{"formula": "lanthanum copper oxide La4Cu2O", "sg": "#139", "case": "(100)-oriented surface, 7.4 Å thick film", "xc": "DFT (PBEsol)", "density of states N(E) averaged over approximately EF ± 0.2 eV [states/eV per atom]": 1.400}
{"formula": "Ir4CoAl5 intermetallic", "sg": "#123", "case": "(101)-oriented surface, 11.6 Å thick film", "xc": "BEEF-vdW", "density of states N(E) averaged over approximately EF ± 0.2 eV [states/eV per atom]": 0.375}
{"formula": "PdNiSn2 intermetallic", "sg": "#164", "xc": "r2SCAN meta-GGA", "density of states N(E) averaged over approximately EF ± 0.2 eV [states/eV per atom]": 0.481, "mean magnitude of the group velocity on the Fermi surface [10⁵ m/s]": 7.646}
{"formula": "Ti3Ru2Pt intermetallic", "sg": "#123", "xc": "DFT-LDA", "density of states N(E) averaged over approximately EF ± 0.2 eV [states/eV per atom]": 0.960}
{"formula": "SrHfPt intermetallic", "sg": "#129", "case": "(100)-oriented surface, 11.7 Å thick film", "xc": "r2SCAN meta-GGA", "density of states N(E) averaged over approximately EF ± 0.2 eV [states/eV per atom]": 1.142}
{"formula": "Ba2Pt", "sg": "R-3m", "case": "(11-20) surface, 9.0 Å film", "xc": "WC", "density of states N(E) averaged over approximately EF ± 0.2 eV [states/eV per atom]": 0.601}
{"formula": "Sc2NiCu6 intermetallic", "sg": "#12", "case": "(100)-oriented surface, 10.9 Å thick film", "xc": "DFT (PBEsol)", "density of states N(E) averaged over approximately EF ± 0.2 eV [states/eV per atom]": 0.510}
{"formula": "Fe5Ni7 intermetallic", "sg": "#12", "case": "(100)-oriented surface, 15.8 Å thick film", "xc": "HSE06 hybrid DFT", "remark": "doubtful: the cells may be in different spin or electronic states, so their differences needn't come from the stated change", "density of states N(E) averaged over approximately EF ± 0.2 eV [states/eV per atom]": 0.209, "degree of spin polarisation around EF [%]": -17.60, "largest atomic spin magnetic moment [μ_B]": 3.457}